1. cation-codoped polar orthorhombic ZrO2 containing Lu (6.25% of cation sites) and Ta (6.25% of cation sites), fully relaxed Zr28Lu2Ta2O64 supercell, one special quasi-random structure: r²SCAN+rVV10 effective CN of Lu 6.8, mean bond length around Lu 2.229 angstrom, effective CN of Zr 6.7, mean bond length around Zr 2.146 angstrom, effective CN of Ta 6.6, mean bond length around Ta 2.045 angstrom
2. amorphous SiO2 with 4.1 OH per nm², reaction O-H* + Ru(tmm)(CO)3 → O-Ru(CO)3(tmm·H)* (Ru(tmm)(CO)3 = tricarbonyl(trimethylenemethane)ruthenium) at a full inhibitor layer of (tert-butyl)(dimethylamino)dimethylsilane (bound by SiMe2(tBu)(NMe2) + H* → SiC6H15* + C2H7N; 2.1 per nm²), less one molecule per cell,, 1.45 nm² cell: rev-vdW-DF2//r²SCAN+rVV10 (remark: not checked against measurements; one patch of a glass that a learned potential made; the slab has a lower form) final-state energy with products adsorbed, relative to reactants at infinite separation -0.23 eV
3. amorphous InGaZnO4 (cooled at 3 K/ps), In atom (bonded to 4 O and 1 H; to 5 O without the defect; 1.74 Å from the defect) at an O vacancy holding one H (charge +1; as H on metal; the missing O was bonded to 1 In, 1 Ga and 1 Zn; nearest metals In at 1.7 Å, Ga at 2.1 Å, Zn at 2.2 Å, Zn at 2.8 Å and Ga at 3.0 Å): DFT (r2SCAN) (remark: such values missed their lab check, which had only other elements; a learned potential made the glass) ¹¹⁵In quadrupolar coupling constant C_Q 351 MHz, asymmetry parameter of the nuclear quadrupole interaction 0.24
4. an O vacancy near the interface of amorphous Al2O3 on amorphous InGaZnO4, 6.6 Å into the amorphous InGaZnO4 from interface 2, total charge +2, reaction: H in the O vacancy + H on a nearby anion → the vacancy + H2: HSE06 + transition-state theory with a kT/h prefactor (remark: one path at one site in one model; not checked against measurements) log10 kr (s⁻¹, ZPE-corrected, T = 125 °C) 5.0, log10 kr (s⁻¹, ZPE-corrected, T = 400 °C) 8.5
5. the gas-phase reaction GeMe(NH2)3 → GeMe(NH2)2 + NH2: a collision-limit estimate on ωB97M-V//PBE0-D3(BJ) (remark: not checked against measurements) log10 of an upper bound on the high-pressure rate constant in s⁻¹ at 200 °C -21.2, log10 of an upper bound on the high-pressure rate constant in s⁻¹ at 300 °C -14.2, log10 of an upper bound on the high-pressure rate constant in s⁻¹ at 400 °C -9.3
6. isolated neutral Mg–V diatomic system, lowest electronic state identified: scalar-relativistic r²SCAN ΔE from the lowest to the next-lowest electronic configuration found at R = 1.1 Å 0.19 eV, ΔE from the lowest to the next-lowest electronic configuration found at R = 1.2 Å 0.31 eV, ΔE from the lowest to the next-lowest electronic configuration found at R = 1.3 Å 0.31 eV, ΔE from the lowest to the next-lowest electronic configuration found at R = 1.4 Å 0.53 eV, ΔE from the lowest to the next-lowest electronic configuration found at R = 1.5 Å 0.77 eV, ΔE from the lowest to the next-lowest electronic configuration found at R = 1.6 Å 0.78 eV
7. Si0.5Ge0.5(100)(2×1) at 1 ML H coverage (one H on each dimer atom), Mo(CO)6 adsorbed, 1.22 nm² supercell: HSE06-D3(BJ)//r²SCAN+rVV10 (remark: not checked against measurements; one random arrangement of the alloy) energy of molecular adsorption, with negative values meaning bound -0.57 eV
8. isolated neutral B–Ta diatomic system, lowest electronic state found, interaction energy divided by the bare nuclear Coulomb repulsion: scalar-relativistic r²SCAN (remark: not checked against measurements) ratio of the interatomic potential to the unscreened nuclear Coulomb repulsion at 0.15 Å 0.306, ratio of the interatomic potential to the unscreened nuclear Coulomb repulsion at 0.2 Å 0.224, ratio of the interatomic potential to the unscreened nuclear Coulomb repulsion at 0.25 Å 0.170, ratio of the interatomic potential to the unscreened nuclear Coulomb repulsion at 0.3 Å 0.133, ratio of the interatomic potential to the unscreened nuclear Coulomb repulsion at 0.35 Å 0.105, ratio of the interatomic potential to the unscreened nuclear Coulomb repulsion at 0.4 Å 0.0835
9. ZrO2 (space group #29), Mo at the Zr position: hybrid DFT (HSE06) (remark: a charge may not be stable; the carriers may be the host's own) lowest stable charge state q -4 e
10. RhCl3(ads) on Rh(111): detailed balance with unit sticking on r²SCAN+rVV10//rev-vdW-DF2 (remark: the same calculation in rev-vdW-DF2 missed its lab check on binding energies; some starts fell apart, so it may be short-lived; the slab's lower magnetic state isn't used) base-10 logarithm of the desorption rate constant in s⁻¹ at 200 °C -38.2, base-10 logarithm of the desorption rate constant in s⁻¹ at 300 °C -28.5, base-10 logarithm of the desorption rate constant in s⁻¹ at 400 °C -21.7
11. ferroelectric NbLiO3, P in an interstitial position: hybrid DFT (HSE06) (remark: a lower state may be missing; the host's gap is unsure; this method missed its lab check) trap level Et − Ev (+2/+3) 4.45 eV, trap depth Ec − Et (+2/+3) 0.78 eV
12. V_O with 2 added H near the a-HfO2/a-In2O3 interface, 1.3 Å from interface 1 on the amorphous In2O3 side: TASK (remark: one site in one model; the glass itself may hold the carrier; the passivant doesn't stay bonded at the defect; a nearby site is lower; a lower state of another sort isn't counted; the same calculation in HSE06 missed its lab check) Fermi level above the amorphous In2O3 VBM at which charge states +4 and +2 have equal formation energy 1.80 eV
13. AlN(0001) with 0.75 ML NH2 + 0.25 ML NH3 on the surface Al atoms, reaction N-H* + hexyne → N-(hexyne·H)* (hexyne = 3-hexyne), supercell area 1.00 nm², p_gas = 10 Pa: transition-state theory on r²SCAN+rVV10 (remark: this method missed its lab check on sticking probabilities; a higher saddle may lie on the way; a lower path may exist; the polar slab has an unscreened field; the product can fall back, so it assumes a further step that takes 1 s) log10 of the net rate per site in s⁻¹ at 150 °C, for this reaction in the absence of competing ones -17.7, log10 of the net rate per site in s⁻¹ at 250 °C, for this reaction in the absence of competing ones -14.6, log10 of the net rate per site in s⁻¹ at 350 °C, for this reaction in the absence of competing ones -12.6, log10 of the net rate per site in s⁻¹ at 450 °C, for this reaction in the absence of competing ones -12.5
14. ZrSiO4 (space group #141), H at the O position: G0W0 from r²SCAN + r²SCAN relaxation energies (remark: the carriers may be the host's own; the host's gap may be too narrow; the carriers probably lie mostly on the host's atoms; not converged with the cell's size; not checked against measurements) trap level Et − Ev (-1/+1) 5.80 eV
15. a shorted capacitor of polar (Pca21) Hf0.5Zr0.5O2 (001) between Mo(110) electrodes, 8 cation planes thick, ordered alloy, bcc Mo strained to fit the film, abrupt single-domain model, polarization counted from cubic fluorite, with 1/2 O removed for each outermost cation at its top interface, polarized toward the top interface, planes counted from the interface that the polarization points away from: r²SCAN+rVV10 (remark: not checked against measurements) DOS at the Fermi level in cation layer 7 0.023 per eV per cation, DOS at the Fermi level in cation layer 8 0.26 per eV per cation
16. gas-phase dissociative electron attachment e⁻ + SbH2Me → SbHMe + H⁻: PBE0-D3(BJ)//ωB97X-D3(BJ) (remark: not checked against measurements) 0 K thermochemical threshold energy 2.13 eV
17. monoclinic HfO2, Si at the O position, at the 4e position with 3 Hf and 1 O nearest neighbours, average bond length 2.19 Å, with elemental reservoirs: r²SCAN with HSE06 band edges (remark: an unsure finite-size correction; not checked against measurements) ΔHf (EF = E_VBM + Eg/2) 6.90 eV, equilibrium charge state for a mid-gap Fermi level 4 e
18. gas-phase dissociative electron attachment e⁻ + AlHEt2 → AlHEt + C2H5⁻: ωB97M-V//ωB97X-D3(BJ) (remark: not checked against measurements) 0 K thermochemical threshold energy 3.57 eV
19. NH3* on rutile TiO2(110) chlorinated with 2.6 on-top and 2.6 bridging Cl per nm², molecularly adsorbed at 0.87 per nm²: r²SCAN+rVV10 deformation energy of the surface 0.33 eV, distortion energy of the adsorbate, E_dist,ads 0.01 eV, E_int between the deformed adsorbate and surface -1.95 eV, dispersion component of the adsorption energy from the nonlocal correlation functional -0.20 eV, change in zero-point energy upon adsorption 0.13 eV, maximum harmonic frequency of the adsorbate 3550 1/cm
20. amorphous oxide with a metal composition of In:Ga:Zn = 3:1:2, In atom (bonded to 5 O; to 6 O without the defect; 2.29 Å from the defect) at an O vacancy (charge +2; the missing O was bonded to 4 In; nearest metals In at 2.0 Å, In at 2.3 Å, In at 2.4 Å, In at 2.4 Å and Ga at 3.3 Å): DFT (r2SCAN) (remark: not checked against measurements; a learned potential made the glass; includes a lasting rearrangement of the glass; without the cell's charged background, about 0.2 eV higher per unit of positive charge; with the core hole its sign may differ) initial-state In 1s core-level shift (CLS) from the mean In binding energy in the defect-free film 0.18 eV, In 1s binding energy shift in the initial-state approximation, relative to the same atom without the defect -0.15 eV
21. gas-phase dissociative attachment (e + Pt(CO)4 → CO + Pt(CO)3⁻): r²SCAN-D4//ωB97X-D3(BJ) (remark: not checked against measurements) 0 K thermochemical threshold energy -0.81 eV
22. amorphous oxide with a metal composition of In:Ga:Zn = 2:1:1, Zn atom (bonded to 4 O; to 5 O without the defect; 2.21 Å from the defect) at an O vacancy holding two H (charge 0; as two H on metals; the missing O was bonded to 1 In, 1 Ga and 2 Zn; nearest metals In at 1.9 Å, Ga at 2.0 Å, Zn at 2.1 Å, Zn at 2.2 Å and Zn at 3.6 Å): HSE06 on r²SCAN geometries (remark: such values missed their lab check; a learned potential made the glass) ⁶⁷Zn quadrupole coupling constant (C_Q) -23.0 MHz
23. the reaction BI* → B* + I* on Mo(110): rev-vdW-DF2 (remark: this method missed its lab check; no saddle was found on the path) top of the proposed energy profile, referenced to the adsorbed reactant 0.00 eV
24. Nb3Te4 (space group #176), at the r2SCAN equilibrium geometry: DFT (r2SCAN) (remark: without dispersion, so weakly bound layers or chains may lie too far apart) a-axis ρ₀λ figure of merit in the constant-mean-free-path approximation 390 ×10⁻¹⁶ Ω m², ρ₀λ product along c (constant mean free path approximation) 17.2 ×10⁻¹⁶ Ω m², ρλ (constant λ, from direction-averaged σ) 47.5 ×10⁻¹⁶ Ω m²